Simulation summary

compound; theory; remark; migration barrier of the pair of substitutional Y and a vacancy on Rh sites [eV]
lattice diffusion of Y in fcc Rh; GGA-PBEsol; the same calculation in r2SCAN missed its lab check; 1.94